Q: What does r²SCAN+rVV10 give for SrSc4Te6 [#63]?
A: The DOS at the Fermi level (SOC included) is 0.50 per eV per atom.

Q: What does r²SCAN+rVV10 give for C10H10N4O4S2 [#14]?
A: The mean C Bader volume is 8.1 Å^3, the mean H Bader volume is 3.6 Å^3, the mean O Bader volume is 16.1 Å^3, the mean N Bader volume is 14.7 Å^3 and the mean S Bader volume is 23.8 Å^3.

Task: estimate the r²SCAN+U result for KNa2TiF6 [#1].
Answer: cell volume per atom 15 Å3/atom

Q: What does DFT (r2SCAN) give for CsRbGa2As2O7 [#44]?
A: The Pugh ratio (K/G) is 2.93, the vl is 4.23 km s⁻¹, the shear-wave speed cs is 2.05 km s⁻¹, the vm is 2.30 km s⁻¹, the T_Debye is 257 K and the minimum lattice contribution to the thermal conductivity is 0.65 W m⁻¹ K⁻¹.